DFT results

rhombohedral ordered Cd0.375Hg0.125Zn0.5Se (R3m, No. 160) | MACE-MPA-0 (machine-learned potential) | Hill shear modulus: 17.04 GPa | Young's modulus (Voigt–Reuss–Hill average): 45.52 GPa | elastic constant C11: 72.29 GPa | elastic constant C12: 32.86 GPa | elastic constant C13: 29.55 GPa | elastic constant C33: 87.61 GPa
hexagonal NbMoB4 (P6/mmm, No. 191), neutral Mo vacancy defect, supercell of 24 atoms | DFT (PBEsol) | mean radial shift ⟨Δr⟩ of the defect's first neighbours (negative if inward): -0.052 Å | maximum host-atom displacement: 0.055 Å
hcp Ru (P63/mmc), (10-10) surface, 7.0 Å film | optB88-vdW | N(E) within ~0.2 eV of EF: 1.491 states/eV per atom
trigonal Ti8Al4CN3 (P-3m1, No. 164) | r2SCAN+rVV10 | N(E) within ~0.4 eV of EF: 0.423 states/eV per atom